Simulation summary

rSCAN predicts that the (110) surface plane of tetragonal ZrNbCN (space group No. 123) (6.9 Å film) (remark: doubtful: it includes the strain energy of another functional's geometry) has a surface energy of 1.45 J/m². PET-OMAD-S (machine-learned potential) gives the (110) surface plane of half-Heusler MgPtSb (9.0 Å film) a surface energy of 0.96 J/m². SevenNet-0 (machine-learned potential) predicts that the (110) surface plane of rutile HfO2 (13.5 Å film) has a surface energy of 0.97 J/m². SevenNet-l3i5 (machine-learned potential) predicts that the (111) surface plane of L12 PtAu3 (4.7 Å film) has a surface energy of 0.94 J/m².